Computed values

orthorhombic HfNiIrPt in Pmmm was studied in r2SCAN meta-GGA, where its density of states at the Fermi energy including spin-orbit interaction equals 0.37 per eV per atom and its E_coh (SOC) equals 6.37 eV/atom. orthorhombic Mg2VIr3 in Cmmm was studied in r2SCAN meta-GGA, where its density of states at the Fermi energy including spin-orbit interaction equals 0.25 per eV per atom and its E_coh (SOC) equals 5.05 eV/atom. Y8GaSb3Te4 in R-3m was studied in r2SCAN+rVV10, where its density of states at the Fermi energy including spin-orbit interaction equals 0.26 per eV per atom. trigonal YPt2In2 in P-3m1 was studied in r2SCAN meta-GGA, where its density of states at the Fermi energy including spin-orbit interaction equals 0.27 per eV per atom. Within r2SCAN meta-GGA, orthorhombic Na2Au2Zn in Immm is found to have a density of states at the Fermi energy including spin-orbit interaction of 0.29 per eV per atom. Within r2SCAN+rVV10, MgMo6Te6 in C2/m is found to have a density of states at the Fermi energy including spin-orbit interaction of 0.15 per eV per atom. Within r2SCAN+rVV10, Ba6Ge2I3Cl in C2/m is found to have a density of states at the Fermi energy including spin-orbit interaction of 0.13 per eV per atom. Within r2SCAN meta-GGA, tetragonal HfZrMo in I4mm is found to have a density of states at the Fermi energy including spin-orbit interaction of 1.12 per eV per atom. Within r2SCAN meta-GGA, Sc2SnC MAX phase is found to have a density of states at the Fermi energy including spin-orbit interaction of 0.41 per eV per atom. Within r2SCAN meta-GGA, tetragonal Pd4Bi3 in I4/mmm is found to have a density of states at the Fermi energy including spin-orbit interaction of 0.33 per eV per atom. BaBiO3 in R-3 was studied in r2SCAN meta-GGA, where its density of states at the Fermi energy including spin-orbit interaction equals 0.05 per eV per atom. Within r2SCAN meta-GGA, tetragonal LaGdOs2P2O2 in P4mm is found to have a density of states at the Fermi energy including spin-orbit interaction of 0.19 per eV per atom.